Calculated properties

CoRuAu$_2$ intermetallic (I-4m2, no. 119) / HSE06 / transverse acoustic velocity v$_T$ in polycrystalline form: 1.859 km s⁻¹ / θ$_D$ from elastic constants: 249.5 K
GeMn$_2$PrSi (Cmcm, no. 63) / MACE-MPA-0 (machine-learned potential) / transverse acoustic velocity v$_T$ in polycrystalline form: 2.970 km s⁻¹ / θ$_D$ from elastic constants: 376.1 K
N$_4$O$_2$TiZr$_3$ (Amm2, no. 38) / MACE-MPA-0 (machine-learned potential) / transverse acoustic velocity v$_T$ in polycrystalline form: 2.378 km s⁻¹ / θ$_D$ from elastic constants: 311.1 K
V$_2$Pd$_5$Pt intermetallic (I4/mmm, no. 139) / PBEsol (remark: not the ground state) / transverse acoustic velocity v$_T$ in polycrystalline form: 2.883 km s⁻¹ / θ$_D$ from elastic constants: 396.3 K
Pd$_6$Cu$_2$AgZn$_3$ intermetallic (P-1, no. 2) / PET-MAD-S 1.6 (machine-learned potential) / transverse acoustic velocity v$_T$ in polycrystalline form: 2.083 km s⁻¹ / θ$_D$ from elastic constants: 288.0 K
BaHfLi$_2$SSe$_3$ (Cm, no. 8) / PBEsol / transverse acoustic velocity v$_T$ in polycrystalline form: 1.651 km s⁻¹ / θ$_D$ from elastic constants: 187.6 K
barium copper cadmium sulfide Ba$_2$Cu$_2$Cd$_2$S$_5$ (C2/m, no. 12) / PBEsol / transverse acoustic velocity v$_T$ in polycrystalline form: 2.110 km s⁻¹ / θ$_D$ from elastic constants: 249.5 K
F$_2$LuS$_2$Sc (Imma, no. 74) / PBE0+SOC / transverse acoustic velocity v$_T$ in polycrystalline form: 2.833 km s⁻¹ / θ$_D$ from elastic constants: 386.8 K
Ni$_3$Au$_3$Pd$_2$ intermetallic (C222, no. 21) / EAM (force field) / transverse acoustic velocity v$_T$ in polycrystalline form: 1.618 km s⁻¹ / θ$_D$ from elastic constants: 224.0 K
Pt$_3$S$_4$SeTe (Cm, no. 8) / rVV10 / transverse acoustic velocity v$_T$ in polycrystalline form: 1.879 km s⁻¹ / θ$_D$ from elastic constants: 224.4 K
titanium gallium nitride TiGaN$_2$ (P4/mmm, no. 123) / r2SCAN / transverse acoustic velocity v$_T$ in polycrystalline form: 4.776 km s⁻¹ / θ$_D$ from elastic constants: 740.5 K
SrNiAuZn$_2$ intermetallic (Cmcm, no. 63) / MACE-MPA-0 (machine-learned potential) / transverse acoustic velocity v$_T$ in polycrystalline form: 1.612 km s⁻¹ / θ$_D$ from elastic constants: 198.6 K
CGe$_3$ (R3m, no. 160) / PBEsol / transverse acoustic velocity v$_T$ in polycrystalline form: 2.964 km s⁻¹ / θ$_D$ from elastic constants: 381.2 K
Ag$_2$AlInS$_3$Se (P1, no. 1) / PBEsol / transverse acoustic velocity v$_T$ in polycrystalline form: 1.916 km s⁻¹ / θ$_D$ from elastic constants: 226.2 K
OPd$_4$S$_3$ (I-42m, no. 121) / PET-OMAD-S (machine-learned potential) / transverse acoustic velocity v$_T$ in polycrystalline form: 1.729 km s⁻¹ / θ$_D$ from elastic constants: 229.1 K
Hg4STe2Se (Cm) / PBEsol / transverse acoustic velocity v$_T$ in polycrystalline form: 1.288 km s⁻¹ / θ$_D$ from elastic constants: 138.1 K